Calculated properties

With r²SCAN+rVV10, we obtain for the reaction [C4H10O3Si]H* + Ru(EtCp)2 → [C4H10O3Si]Ru(EtCp)* + EtCpH (Ru(EtCp)2 = bis(ethylcyclopentadienyl)ruthenium) at a full inhibitor layer of butyltrihydroxysilane (bound by Si(nBu)(OH)3 → SiC4H11O3* + H*; 2.8 per nm²), less one molecule per cell, on methylated a-SiO₂ (SiOCH model) with 2.8 Si-CH₃ and 1.4 OH per nm² (surface cell area 1.45 nm²) (remark: an unconfirmed saddle; one patch of a glass that a learned potential made; the slab may have a lower form) a reacting H-C distance at the transition state of 1.36 Å, a reacting Ru-O distance at the transition state of 2.12 Å, a reacting O-H distance at the transition state of 1.24 Å, a d(Ru–C)_TS, shortest of 5 reacting pairs of 2.23 Å and a largest of 5 reacting Ru–C interatomic distances at the saddle point of 3.06 Å.